Calculated properties

- SiC in P63mc: r2SCAN meta-GGA maximum electro-optic figure of merit n³r 5.13 pm/V